Within DFT-r2SCAN, Al₂Ga₄P₅Sb (space group No. 156) (lattice fixed to that of Ga₄Al₂As₅Sb) is found to have a mean distance to the nearest neighbour of 2.462 Å and a mean distance from the P site to its 4 nearest neighbours of 2.465 Å. RhHf₃ (space group No. 225) (lattice fixed to that of Nb₃Rh) was studied in DFT-r2SCAN, where its mean distance to the nearest neighbour equals 2.790 Å and its mean distance from the Hf site to its 8 nearest neighbours equals 2.790 Å. Within DFT-HSE06, Cd₂GeTe₄ (space group No. 82) (lattice fixed to that of Hg₂GeTe₄) is found to have a mean distance to the nearest neighbour of 2.673 Å and a mean distance from the Cd site to its 4 nearest neighbours of 2.852 Å. Within DFT-r2SCAN, Ga₃InNP₂As (space group No. 25) (ε_biax = +3% in the (001) plane, all other strains zero) is found to have a mean distance to the nearest neighbour of 2.231 Å, a shortest distance from Ga to its first shell of neighbours of 1.999 Å and a longest distance from Ga to its first shell of neighbours of 2.456 Å. CoAsTe (space group No. 31) (lattice fixed to that of IrAsTe) was studied in DFT-r2SCAN, where its mean distance to the nearest neighbour equals 2.521 Å and its mean distance from the Co site to its 6 nearest neighbours equals 2.562 Å. Within DFT-r2SCAN, PdSbAs (space group No. 31) (ε_biax = +1.6% in the (001) plane, all other strains zero) is found to have a mean distance to the nearest neighbour of 2.574 Å, a shortest distance from Pd to its first shell of neighbours of 2.531 Å and a longest distance from Pd to its first shell of neighbours of 2.698 Å. Cu₃Li (space group No. 221) (+1.2% shear deformation between [110] and [001]) was studied in DFT-r2SCAN, where its mean distance to the nearest neighbour equals 2.525 Å, its shortest distance from Cu to its first shell of neighbours equals 2.525 Å and its longest distance from Cu to its first shell of neighbours equals 2.546 Å. Within DFT-r2SCAN, CuBaPF (space group No. 129) (lattice fixed to that of BaMnPF) is found to have a mean distance to the nearest neighbour of 2.552 Å and a mean distance from the Cu site to its 4 nearest neighbours of 2.410 Å.